Simulation summary

## amorphous In-Ga-Zn oxide (In:Ga:Zn = 2:1:2), Zn atom (bonded to 4 O; 3.15 Å from the defect) at an O vacancy holding two H (charge +2; as one H on metal and a hydroxyl; the missing O was bonded to 2 In, 1 Ga and 1 Zn; nearest metals Zn at 1.9 Å, In at 2.2 Å, Ga at 2.4 Å, In at 2.6 Å and Zn at 3.2 Å)
HSE06 on r2SCAN geometries results
remark: such values missed their lab check; a learned potential made the glass; the sign means little, as η is near 1
quadrupole coupling C_Q of ⁶⁷Zn: -22.3 MHz

## melt-quenched amorphous InGaZnO₄ (quench rate 3 K/ps), Zn atom (bonded to 4 O at 1.90 to 2.13 Å), defect-free, quenched sample 5
HSE06 on r2SCAN geometries results
remark: such values missed their lab check; a learned potential made the glass
quadrupole coupling C_Q of ⁶⁷Zn: -31.7 MHz

## amorphous 1:1:4 indium-gallium-zinc oxide, Zn atom (bonded to 4 O; 2.93 Å from the defect) at an O vacancy holding one H (charge +1; as H on metal; the missing O was bonded to 4 Zn; nearest metals Zn at 1.9 Å, Zn at 2.1 Å, Zn at 2.4 Å, Zn at 2.8 Å and Zn at 2.9 Å)
r²SCAN results
remark: such values missed their lab check; a learned potential made the glass
quadrupole coupling C_Q of ⁶⁷Zn: 26.8 MHz
field-gradient asymmetry η: 0.49

## amorphous ternary oxide containing indium and zinc in a mole ratio of 1 to 5, Zn atom (bonded to 4 O; 2.84 Å from the defect) at interstitial H (charge -1; as H on metal; nearest metals Zn at 1.6 Å, Zn at 1.7 Å, Zn at 2.7 Å, Zn at 2.8 Å and In at 2.8 Å)
LAK on r2SCAN geometries results
remark: such values missed their lab check; a learned potential made the glass; usually not the lowest form at this charge
quadrupole coupling C_Q of ⁶⁷Zn: -11.0 MHz

## amorphous 3:1:1 indium-gallium-zinc oxide, Zn atom (bonded to 4 O at 1.97 to 2.11 Å), defect-free, quenched sample 3
LAK on r2SCAN geometries results
remark: such values missed their lab check; a learned potential made the glass
quadrupole coupling C_Q of ⁶⁷Zn: 36.2 MHz

## amorphous 1:3:6 indium-gallium-zinc oxide, Zn atom (bonded to 4 O; 3.62 Å from the defect) at interstitial H (charge -1; as H on metal; nearest metals Zn at 1.7 Å, In at 1.9 Å, Zn at 2.8 Å, Zn at 2.9 Å and Zn at 3.2 Å)
HSE06 on r2SCAN geometries results
remark: such values missed their lab check; a learned potential made the glass; usually not the lowest form at this charge
quadrupole coupling C_Q of ⁶⁷Zn: -26.4 MHz

## amorphous 1:3:2 indium-gallium-zinc oxide, Zn atom (bonded to 5 O; 2.50 Å from the defect) at an O vacancy (charge +2; the missing O was bonded to 1 In, 1 Ga and 2 Zn; nearest metals In at 2.4 Å, Zn at 2.5 Å, Zn at 2.8 Å, Ga at 3.0 Å and Ga at 3.3 Å)
r²SCAN results
remark: such values missed their lab check; a learned potential made the glass
quadrupole coupling C_Q of ⁶⁷Zn: 22.9 MHz
field-gradient asymmetry η: 0.36

## amorphous 3:1:2 indium-gallium-zinc oxide, Zn atom (neighbours O at 1.93, 1.98 and 2.01 Å; H at 1.68 Å; nearest metal In at 2.98 Å; 1.68 Å from the defect) at interstitial H (charge -1; as H on metal; nearest metals Zn at 1.7 Å, In at 1.9 Å, Ga at 2.4 Å, Zn at 3.2 Å and In at 3.3 Å)
r²SCAN results
remark: such values missed their lab check; a learned potential made the glass; usually not the lowest form at this charge; the sign means little, as η is near 1
quadrupole coupling C_Q of ⁶⁷Zn: -14.9 MHz
field-gradient asymmetry η: 0.90

## amorphous ternary oxide containing indium and zinc in a mole ratio of 1 to 1, Zn atom (bonded to 5 O at 1.97 to 2.26 Å), defect-free, quenched sample 4
r²SCAN results
remark: such values missed their lab check; a learned potential made the glass
quadrupole coupling C_Q of ⁶⁷Zn: 28.3 MHz
field-gradient asymmetry η: 0.45

## amorphous In-Zn oxide (In:Zn = 1:3), Zn atom (bonded to 4 O; 3.00 Å from the defect) at interstitial H (charge -1; as H on metal; nearest metals Zn at 1.6 Å, Zn at 1.9 Å, In at 2.7 Å, Zn at 2.9 Å and Zn at 2.9 Å)
HSE06 on r2SCAN geometries results
remark: such values missed their lab check; a learned potential made the glass; usually not the lowest form at this charge; includes a lasting rearrangement of the glass
quadrupole coupling C_Q of ⁶⁷Zn: -14.3 MHz

## amorphous 4:1:1 indium-gallium-zinc oxide, Zn atom (bonded to 4 O at 1.91 to 2.15 Å), defect-free, quenched sample 2
r2SCAN with semicore states results
remark: such values missed their lab check; a learned potential made the glass
quadrupole coupling C_Q of ⁶⁷Zn: 36.7 MHz

## amorphous ternary oxide containing gallium and zinc in a mole ratio of 2 to 1, Zn atom (bonded to 3 O and 1 H; to 3 O without the defect; 1.69 Å from the defect) at interstitial H (charge -1; as H on metal; nearest metals Zn at 1.6 Å, Zn at 1.7 Å, Zn at 2.4 Å, Zn at 2.8 Å and Ga at 3.5 Å)
HSE06 on r2SCAN geometries results
remark: such values missed their lab check; a learned potential made the glass; usually not the lowest form at this charge; includes a lasting rearrangement of the glass
quadrupole coupling C_Q of ⁶⁷Zn: 19.1 MHz

## amorphous 5:1:6 indium-gallium-zinc oxide, Zn atom (bonded to 4 O; to 5 O without the defect; 2.34 Å from the defect) at an O vacancy (charge 0; the missing O was bonded to 2 In and 2 Zn; nearest metals Zn at 2.1 Å, In at 2.3 Å, Zn at 2.3 Å, In at 2.5 Å and Zn at 2.9 Å)
r²SCAN results
remark: such values missed their lab check; a learned potential made the glass; it may ionize in a larger cell
quadrupole coupling C_Q of ⁶⁷Zn: 45.6 MHz
field-gradient asymmetry η: 0.36

## amorphous 3:2:1 indium-gallium-zinc oxide, Zn atom (bonded to 4 O; to 5 O without the defect; 2.44 Å from the defect) at interstitial H (charge -1; as H on metal; nearest metals Ga at 1.8 Å, In at 2.0 Å, Zn at 2.4 Å, In at 2.5 Å and Ga at 2.8 Å)
r²SCAN results
remark: such values missed their lab check; a learned potential made the glass; usually not the lowest form at this charge; includes a lasting rearrangement of the glass
quadrupole coupling C_Q of ⁶⁷Zn: -20.3 MHz
field-gradient asymmetry η: 0.77

## amorphous 1:1:2 indium-gallium-zinc oxide, Zn atom (bonded to 4 O at 1.88 to 2.17 Å), defect-free, quenched sample 3
LAK on r2SCAN geometries results
remark: such values missed their lab check; a learned potential made the glass
quadrupole coupling C_Q of ⁶⁷Zn: 31.3 MHz